Crystal  Case  Functional  Remark  Energy to desorb the etch product [eV]
CdF2(111) surface  reaction Cd(hfac)* + F* → Cd vacancy + CdF(hfac)(g) at a top Cd atom (originally bonded to 7 F), cell area 1.50 nm²  r2SCAN+rVV10  not checked against measurements  4.43